First-principles data

1. Ta2Be17 in R-3m, r2SCAN structure: r2SCAN + SOC + Boltzmann transport with a constant relaxation time (remark: the same calculation in r2SCAN missed its lab check on Hall coefficients for a constant mean free path) ordinary weak-field Hall coefficient at 295 K (negative if electron-like) (field along a) 4.65 ×10⁻¹⁰ m³/C, ordinary weak-field Hall coefficient at 295 K (negative if electron-like) (field along c) 0.770 ×10⁻¹⁰ m³/C, ordinary weak-field Hall coefficient at 295 K (negative if electron-like) (averaged over directions) 3.35 ×10⁻¹⁰ m³/C
2. gas-phase atomization of SiN to Si + N, parent molecule: silicon mononitride: PBE0-D3(BJ)//ωB97X-D3(BJ) (remark: not checked against measurements) bond dissociation energy at 0 K 4.40 eV
3. low-density amorphous InGaZnO<sub>4</sub> (5.24 g/cm³), In atom (with a share of the trapped electrons; neighbours O at 2.13, 2.15 and 2.17 Å; nearest metal Zn at 2.71 Å; 2.02 Å from the defect) at an O vacancy holding one H (charge -1; as H on metal; the missing O was bonded to 2 In, 1 Ga and 1 Zn; nearest metals Zn at 1.8 Å, Ga at 1.9 Å, In at 2.0 Å, In at 2.6 Å and In at 3.8 Å): r2SCAN ΔSCF (remark: not checked against measurements; a learned potential made the glass; it may ionize in a larger cell; metals trap two of the electrons, and in HSE06 such forms are almost never as stable as charge +1; without the cell's charged background, about 0.2 eV higher per unit of positive charge) core-level In 3d binding-energy shift (relative to its element's mean in the defect-free film) -0.75 eV
4. In<sub>2</sub>O<sub>3</sub> in the amorphous phase, In atom (bonded to 6 O; to 5 O without the defect; 3.83 Å from the defect) at an O vacancy (charge 0; the missing O was bonded to 3 In; nearest metals In at 1.5 Å, In at 2.0 Å, In at 2.3 Å, In at 3.4 Å and In at 3.6 Å): r²SCAN (remark: not checked against measurements; a learned potential made the glass; it may ionize in a larger cell; with the core hole its sign may differ) initial-state In 1s binding-energy shift (relative to its element's mean in the defect-free film) -0.10 eV, initial-state In 1s binding-energy shift (relative to the same atom without the defect) -0.13 eV
5. Ge(100)-(2×1), with one Cl on each dimer atom, etch step (*Ge)2(*GeCl)GeCl + H2O(g) + H2O(g) → (*Ge)2(*GeCl)Ge(OH) + HCl(g) + H2O(g) (H2O replacing Cl, with a second H2O as the proton's relay), 1.28 nm² cell: HSE06-D3(BJ)//r2SCAN+rVV10 with a CCSD(T) cluster correction (remark: not checked against measurements) co-adsorption energy of both molecules before reaction (negative if bound) -0.90 eV, reaction energy (from the separated reactants to the separated products) 0.55 eV, reaction energy (from the separated reactants to the adsorbed products, before desorption) -0.07 eV, desorption energy of both gaseous products 0.62 eV
6. the reaction hfac* + HI* → Hhfac* + I* on Ir(111), Hhfac: hexafluoroacetylacetone (enol), hfac: hexafluoroacetylacetonate: r2SCAN+rVV10//rev-vdW-DF2 (remark: the same calculation in rev-vdW-DF2 missed its lab check) activation barrier from the separately adsorbed reactants 0.11 eV
7. fluorinated α-Al2O3(0001), with 15.3 F per nm², reaction Al* + 3 F* + H2O(g) → Al vacancy + AlF2(OH)(g) + HF(g) at a top Al atom (originally bonded to 3 O and 3 F), 1.37 nm² cell: HSE06-D3(BJ)//r2SCAN+rVV10 (remark: r2SCAN+rVV10 missed its lab check on which materials etch) overall reaction energy per atom removed 5.03 eV
8. In-doped layered hexagonal AlN (16.7% of cation sites, layers held flat), lattice-matched in plane to wurtzite (0001), biaxially strained by -1%, one SQS supercell (Al<sub>40</sub>In<sub>8</sub>N<sub>48</sub>): PBEsol (remark: not checked against measurements) lattice constant a 3.147 Å, lattice constant c 4.751 Å
9. clean m-ZrO<sub>2</sub>(-111), O atom (bonded to C, and to Zr of the surface; O-C 1.17 Å, O-surface Zr 2.44 Å; one of 2 alike) of intact adsorbed Mo(CO)6, 0.75 nm⁻² coverage: PBEsol ΔSCF on r2SCAN+rVV10 geometries (remark: its lab check passed, but had no case like this) core-level O 1s binding energy (from the vacuum level of the adsorbate-free surface, calibrated to one measured line) 537.97 eV, core-level O 1s binding-energy shift (relative to the substrate's own line) 2.63 eV
10. free-standing monolayer 1H-MoSe2 with two Se vacancies, one in each face and as close as they can be, in a periodic sheet of 79 atoms: HSE06+rVV10 on r2SCAN+rVV10 geometries highest filled level relative to the vacuum -5.84 eV, lowest empty level relative to the vacuum -4.25 eV
11. gas-phase dissociative ionization e⁻ + BeMe → Be + CH3⁺ + 2 e⁻: ωB97M-V//ωB97X-D3(BJ) (remark: not checked against measurements) thermochemical threshold energy at 0 K 11.84 eV
12. silicon at the coincidence-lattice interface between the (001) faces of Mo and TiN, 1 solute per 0.79 nm², 8:9 surface unit cell match, twist angle 45°, TiN strain -0.7% and -0.7%: r²SCAN (remark: not checked against measurements; an idealized interface, with no sites tried inside the TiN) free-surface segregation energy from a substitutional site in bulk Mo (negative if bound) (solute on the TiN fracture surface) 1.15 eV
13. the reaction HCHO* → HCO* + H* on Ru/Si-terminated CsCl-type RuSi(110): rev-vdW-DF2 (remark: this method missed its lab check) activation barrier from the adsorbed reactant 0.53 eV, energy of the transition state relative to the gas-phase reactant -0.43 eV
14. clean Si(100)-p(2×2) with buckled dimers, O atom (bonded to C; O-C 1.18 Å) of intact adsorbed Co(CO)3(NO), 0.85 nm⁻² coverage: r2SCAN on r2SCAN+rVV10 geometries (remark: less sure, as electrons probably drifted into a level that the hole pulls down) Bader charge of O (with the core hole, counting its charge) -0.71 e, adsorbate's gain of Bader electrons with the core hole (which overstates the charge transfer) 0.54
15. a free-standing (-111) film of 6 cation layers cut from monoclinic (P21/c) ZrO2, bare, doped with 2 Y for Zr and 1 O vacancy per 44 Å² cell, dopants in the outermost cation layer: r2SCAN on r2SCAN+rVV10 geometries (remark: the same calculation in r2SCAN+rVV10 missed its lab check) segregation energy from the film's middle (negative if favorable) -0.979 eV per Y
16. Al in Fm-3m, no. 225, unsupported (111) film with a thickness of 5.07 nm, made, d = 22 ML, current parallel to [1-21], T = 300 K: r²SCAN (remark: not checked against measurements) ballistic conductance per width 75.8 G₀/nm, ballistic conductance per cross-sectional area 1.16 ×10¹⁵ S/m², ratio to the bulk's ballistic conductance per area 0.814, ratio to the bulk's conductivity (at the same constant relaxation time) 0.675